DFT results

## reaction RhH(CO)2(g) + e⁻ → RhH(CO)⁻(g) + CO⁺(g) + e⁻
CCSD(T)//ωB97X-D3(BJ) results
remark: not checked against measurements
thermochemical reaction threshold ΔE(0 K): 14.29 eV

## electron-impact ion-pair formation from gas-phase Si(SiH3)F2 giving Si(SiH3)F⁺ and F⁻
PBE0-D3(BJ)//ωB97X-D3(BJ) results
remark: not checked against measurements
thermochemical reaction threshold ΔE(0 K): 10.31 eV

## the gas-phase dissociative ionization e⁻ + GaBr3(thf) → GaBr3 + THF⁺ + 2 e⁻, thf: tetrahydrofuran
r²SCAN-D4//ωB97X-D3(BJ) results
remark: not checked against measurements
thermochemical reaction threshold ΔE(0 K): 10.05 eV

## gas-phase electron-impact dissociative ionization ZrCl3I + e⁻ → I⁺ + ZrCl3 + 2e⁻
r²SCAN-D4//ωB97X-D3(BJ) results
remark: not checked against measurements; includes a large, rough spin-orbit shift
thermochemical reaction threshold ΔE(0 K): 13.82 eV

## the gas-phase dissociative electron attachment e⁻ + RuO2Cl2 → RuOCl2⁻ + O
r²SCAN-D4//ωB97X-D3(BJ) results
remark: not checked against measurements
thermochemical reaction threshold ΔE(0 K): 1.45 eV

## gas-phase dissociative ionization e⁻ + HfCl3(NHtBu) → HfCl3 + NHtBu⁺ (rearranged) + 2 e⁻
B2GP-PLYP-D3(BJ)//ωB97X-D3(BJ) results
remark: not checked against measurements
thermochemical reaction threshold ΔE(0 K): 9.58 eV

## gas-phase electron-impact dissociative ionization TaHF + e⁻ → H⁺ + TaF + 2e⁻
B2GP-PLYP-D3(BJ)//ωB97X-D3(BJ) results
remark: not checked against measurements; a ground state's spin is unsure; spin-contaminated
thermochemical reaction threshold ΔE(0 K): 16.32 eV

## dissociative attachment process e + SeHCl → Cl⁻ + SeH in the gas phase
PBE0-D3(BJ)//ωB97X-D3(BJ) results
remark: not checked against measurements
thermochemical reaction threshold ΔE(0 K): -0.97 eV

## gas-phase dissociative ionization e⁻ + HfCl(NMe2)2 → Hf(NMe2)2⁺ + Cl + 2 e⁻
ωB97M-V//ωB97X-D3(BJ) results
remark: not checked against measurements
thermochemical reaction threshold ΔE(0 K): 11.01 eV

## gas-phase ion-pair formation e⁻ + ZnCl(Me-amd) → ZnCl⁻ + Me-amd⁺ (rearranged) + e⁻, Me-amd: N,N'-dimethylacetamidinato
PBE0-D3(BJ)//ωB97X-D3(BJ) results
remark: not checked against measurements
thermochemical reaction threshold ΔE(0 K): 9.70 eV

## gas-phase dissociative ionization e⁻ + SiCl2(NMe2) → SiCl(NMe2) + Cl⁺ + 2 e⁻
B2GP-PLYP-D3(BJ)//ωB97X-D3(BJ) results
remark: not checked against measurements
thermochemical reaction threshold ΔE(0 K): 15.55 eV

## gas-phase DI channel e⁻ + HfCl(OH)2 → 2e⁻ + Hf(OH)2⁺ + Cl
B2GP-PLYP-D3(BJ)//ωB97X-D3(BJ) results
remark: not checked against measurements
thermochemical reaction threshold ΔE(0 K): 11.67 eV

## the gas-phase dissociative ionization e⁻ + MoCl(NH2) → MoCl⁺ + NH2 + 2 e⁻
r²SCAN-D4//ωB97X-D3(BJ) results
remark: not checked against measurements
thermochemical reaction threshold ΔE(0 K): 11.60 eV

## the gas-phase dissociative ionization e⁻ + GeH2Et → GeHEt + H⁺ + 2 e⁻
ωB97M-V//ωB97X-D3(BJ) results
remark: not checked against measurements
thermochemical reaction threshold ΔE(0 K): 15.76 eV

## the gas-phase dissociative ionization e⁻ + SnMe3(dmp) → SnMe3⁺ + dmp + 2 e⁻, dmp: 3-dimethylaminopropyl
r²SCAN-D4//ωB97X-D3(BJ) results
remark: not checked against measurements
thermochemical reaction threshold ΔE(0 K): 9.00 eV

## the gas-phase dissociative electron attachment e⁻ + AlMe2(hfac) → AlMe2 + hfac⁻, hfac: hexafluoroacetylacetonato
r²SCAN-D4//ωB97X-D3(BJ) results
remark: not checked against measurements
thermochemical reaction threshold ΔE(0 K): 1.87 eV